Simulation summary

Cs2GaSe6Tl [Cm, monoclinic] / HISS / calculated smallest valence-to-conduction band gap at the same k-point: 1.094 eV / hole effective mass (harmonic mean over directions): 0.792 m_e
ordered SnS1.75Te0.25 [Pm, monoclinic] / HSE06+D3(BJ) / calculated smallest valence-to-conduction band gap at the same k-point: 0.559 eV / hole effective mass (harmonic mean over directions): 0.328 m_e
NaK2Rb2F5 [C2/m] / PET-MAD-S 1.6+D3(BJ) (machine-learned potential) / Voigt–Reuss–Hill shear modulus: 16.99 GPa / E_VRH: 43.74 GPa / Voigt-Reuss-Hill Poisson ratio ν_VRH: 0.288 / longitudinal wave velocity of the polycrystalline aggregate: 4.152 km/s / speed of sound (shear waves, polycrystal): 2.267 km/s / θD from the mean sound velocity: 284.9 K
rock-salt scandium monosulphide / HSE06 / density of states within about 0.2 eV of the Fermi energy: 0.420 states/eV per atom / ⟨vF⟩: 9.213 10⁵ m/s
Li3WO3F3 [R3] / PBEsol / minimum optical phonon frequency ω_min at the Γ point (imaginary modes negative): 153.1 1/cm / ε∞ (isotropic average): 2.905 / direction-averaged n(0): 1.704 / linear birefringence (e-ray index minus o-ray index): -0.120
Mg3CdZn4Se8 [P3m1] / PBEsol+D3 (remark: doubtful: it includes the strain energy of another functional's geometry) / formation enthalpy: -0.78 eV atom⁻¹
ordered Hg0.25Zn0.75Te [Pmm2, orthorhombic] / PBEsol / θD from the mean sound velocity: 195.5 K
CrNbO6Sr2 [C2/m, monoclinic], pressurized to 6 GPa / PBEsol (remark: not the ground state) / minimum optical phonon frequency ω_min at the Γ point (imaginary modes negative): 47.25 1/cm
BeHgS2 [R3m, rhombohedral] / ωB97X / calculated band-gap energy: 6.45 eV
Co6Fe2La3Ru [C2/m, monoclinic] / SevenNet-0 (machine-learned potential) / bulk modulus B: 87 GPa
CsCuS [Cmcm, orthorhombic], -1.2% uniaxial deformation along [010] / r2SCAN (remark: without LO-TO splitting) / highest-frequency Γ mode without LO–TO splitting: 424 1/cm
BaCa2F6 [Immm, orthorhombic] / DD-r2SCANH / calculated smallest valence-to-conduction band gap at the same k-point: 12.10 eV
GaGd3O [Pm-3m, cubic] / WC (remark: not the ground state) / density of states within about 0.2 eV of the Fermi energy: 1.027 states/eV per atom / spin polarization around the Fermi energy: -51.02 % / highest spin magnetic moment among all atomic sites: 6.919 μB
As4O7 [P-1, triclinic] / r2SCAN+D3(BJ) / minimum optical phonon frequency ω_min at the Γ point (imaginary modes negative): 50.04 1/cm
AuLaSb2Zn [P3m1, trigonal] / PBEsol / minimum optical phonon frequency ω_min at the Γ point (imaginary modes negative): 55.87 1/cm
InRh2Ti [P4/mmm, tetragonal] / r2SCAN / density ρ: 9.793 g/cm^3 / mean nearest-neighbor separation: 2.700 Å / unit-cell parameter a: 3.193 Å / lattice parameter c: 6.129 Å / mean distance d_avg of the 14 nearest atoms from the In site: 2.945 Å